Formula	System	Method	Remark	Result
antiparallel bilayer of CdI2-type PbCl2 on InSe in AbbA AcB stacking	sites lettered from the bottom, anions in capitals, strained to a common lattice	HSE06-D3(BJ) on r2SCAN+rVV10 geometries	not checked against measurements; sensitive to the layer spacing, which this method didn't relax	total energy minus that of the AbbA BaC structure 105.31 meV per unit cell
vdW heterojunction of 1L HfSe2 on 1L GaSe with antiparallel AbbA-AcB stacking order	sites lettered from the bottom, anions in capitals, strained to a common lattice	rev-vdW-DF2	not checked against measurements; sensitive to the choice of valence shells	total energy minus that of the AbbA BaC structure 60.23 meV per unit cell; vertical distance between the nearest atomic planes of adjacent layers 3.740 Å
vdW heterojunction of 1L PtSe2 on 1L GaSe with antiparallel AbbA-AcB stacking order	sites lettered from the bottom, anions in capitals, strained to a common lattice	r2SCAN+rVV10	not checked against measurements	total energy minus that of the AbbA BaC structure 75.21 meV per unit cell; vertical distance between the nearest atomic planes of adjacent layers 3.877 Å; dipole potential step (upper vacuum relative to lower vacuum) -74.9 mV
antiparallel bilayer of CdI2-type CaCl2 on InSe midway between AbbA BaC and AbbA CbA stacking	sites lettered from the bottom, anions in capitals, strained to a common lattice	r2SCAN+rVV10	not checked against measurements	total energy minus that of the AbbA BaC structure 19.43 meV per unit cell; vertical distance between the nearest atomic planes of adjacent layers 3.230 Å; dipole potential step (upper vacuum relative to lower vacuum) 72.4 mV